formula & space group & case & method & remark & base-10 logarithm of the permeability in atoms per meter per second at 100 °C & base-10 logarithm of the permeability in atoms per meter per second at 400 °C & base-10 logarithm of the permeability in atoms per meter per second at 800 °C \\
\hline
orthorhombic Mo$_{2}$C & Pbcn, #60 & Cl diffusing interstitially, along [001], the fastest diffusion direction, p(HCl) = p(H$_{2}$) = 1 bar, assuming a dilute solution and no compound formation & r2SCAN+rVV10 + harmonic transition-state theory on rescaled r2SCAN geometries and vibrations & not checked against measurements; the lowest interstitial has a host atom off its site, which may take a high barrier to reach; in the undisturbed crystal it would dissolve less, bind to vacancies more strongly and perhaps move faster; the small cell strains the saddle, raising its energy; one saddle of the network is mostly a move of host atoms, with an assumed prefactor; reaching this path from the most stable site may cost more & -69.2 & -31.0 & -13.2 \\
hexagonal TaN & P$\bar{6}$m2, #187 & Ar diffusing interstitially, kick-out ground state (Ar replacing N), along [001], the fastest direction, Ar partial pressure 1 bar, assuming infinite dilution and no compound & r2SCAN + harmonic transition-state theory & not checked against measurements; the small cell strains the interstitial, raising its energy; a lower, broken-up form of the interstitial isn't counted; the small cell strains the saddle, raising its energy; a lower path may have been missed; reaching this path from the most stable site may cost more & -252.9 & -133.5 & -78.1 \\
orthorhombic MoN & Pnma, #62 & He diffusing interstitially, at 1 bar He, parallel to [010] (fastest direction), dilute-solution model ignoring compound formation & r2SCAN + harmonic transition-state theory & not checked against measurements; the defect's cell may have distorted, which slightly raises its energy & -55.6 & -23.9 & -9.2 \\
orthorhombic TiSi$_{2}$ & Cmcm, #63 & S diffusing interstitially, sulfur substitutes for and ejects a lattice silicon atom during migration, along [001], where diffusion is fastest, exposed to S$_{2}$ gas at 1 bar, hypothetical dilute solid solution with no compound formed & RPBE + harmonic transition-state theory on rescaled r2SCAN geometries and vibrations & not checked against measurements; an unconverged hop may be higher & -49.9 & -19.9 & -5.9 \\
TiC & Fm-3m & F migration by the interstitial mechanism, at rest F takes a site of C and pushes that atom out, under 1 bar of F2, as if the solution stayed dilute and no compound formed & r2SCAN+rVV10 + harmonic transition-state theory on rescaled r2SCAN geometries and vibrations & not checked against measurements; one saddle of the network is mostly a move of host atoms, with an assumed prefactor; a lower path may have been missed; beyond the dilute limit, so only a formal value & -33.6 & -10.4 & 0.7 \\
tetragonal WSi$_{2}$ & I4/mmm, #139 & S diffusing interstitially, along the fastest axis, parallel to the (001) plane, H$_{2}$S and H$_{2}$ partial pressures of 1 bar each, dilute-solution approximation, compound formation neglected & RPBE + harmonic transition-state theory on rescaled r2SCAN geometries and vibrations & not checked against measurements & -88.9 & -40.5 & -18.0 \\
trigonal Ta$_{2}$N & P$\bar{3}$1m, #162 & B diffusing interstitially, resting configuration: B substituting for N, displaced N atom pushed off its site, maximum-diffusivity direction within the (001) plane, P_B$_{2}$H$_{6}$ = P_H$_{2}$ = 1 bar, dilute solution assumed, no compound formed & PBEsol + harmonic transition-state theory on rescaled r2SCAN geometries and vibrations & not checked against measurements; the lowest interstitial has a host atom off its site, which may take a high barrier to reach; in the undisturbed crystal it would dissolve less, bind to vacancies more strongly and perhaps move faster; reaching this path from the most stable site may cost more; beyond the dilute limit, so only a formal value & -13.6 & 4.6 & 13.1 \\
IrO2 & P42/mnm & Cl migration by the interstitial mechanism, at rest Cl takes a site of O and pushes that atom out, in the fastest direction, along [001], under 1 bar of Cl2, as if the solution stayed dilute and no compound formed & r2SCAN + harmonic transition-state theory & not checked against measurements; one saddle of the network is mostly a move of host atoms, with an assumed prefactor; an unconverged hop may be higher; a lower path may have been missed; reaching this path from the most stable site may cost more & -75.1 & -33.9 & -14.8 \\
tetragonal Ta & P4$_{2}$/mnm, #136 & S diffusing interstitially, along [001], the fastest diffusion direction, p(H$_{2}$S) = p(H$_{2}$) = 1 bar, assuming a dilute solution and no compound formation & RPBE + harmonic transition-state theory on rescaled r2SCAN geometries and vibrations & not checked against measurements & 6.1 & 11.9 & 14.7 \\
hexagonal Pd$_{2}$Si & P$\bar{6}$2m, #189 & C diffusing interstitially, along [001], the fastest diffusion direction, p(CH$_{4}$) = p(H$_{2}$) = 1 bar, assuming a dilute solution and no compound formation & PBEsol + harmonic transition-state theory on rescaled r2SCAN geometries and vibrations & not checked against measurements; one saddle of the network is mostly a move of host atoms, with an assumed prefactor; one hop wasn't confirmed by a DFT saddle, so a barrier may be higher & -37.7 & -8.7 & 4.9 \\
HfN & Fm-3m & Cl migration by the interstitial mechanism, at rest Cl takes a site of N and pushes that atom out, under 1 bar each of HCl and H2, as if the solution stayed dilute and no compound formed & r2SCAN+rVV10 + harmonic transition-state theory on rescaled r2SCAN geometries and vibrations & not checked against measurements; the small cell strains the interstitial, raising its energy; the small cell strains the saddle, raising its energy & -122.7 & -60.5 & -31.5 \\
hexagonal Ti$_{2}$AlC & P6$_{3}$/mmc, #194 & P diffusing interstitially, along the fastest axis, parallel to the (001) plane, PH$_{3}$ and H$_{2}$ partial pressures of 1 bar each, dilute-solution approximation, compound formation neglected & r2SCAN+rVV10 + harmonic transition-state theory on rescaled r2SCAN geometries and vibrations & not checked against measurements; beyond the dilute limit, so only a formal value & 27.5 & 25.6 & 24.9 \\
cubic Ni$_{3}$Si & Pm$\bar{3}$m, #221 & S diffusing interstitially, H$_{2}$S and H$_{2}$ partial pressures of 1 bar each, dilute-solution approximation, compound formation neglected & PBEsol + harmonic transition-state theory on rescaled r2SCAN geometries and vibrations & not checked against measurements; the small cell strains the interstitial, raising its energy; the small cell strains the saddle, raising its energy; one hop wasn't confirmed by a DFT saddle, so a barrier may be higher & -41.1 & -13.9 & -1.2 \\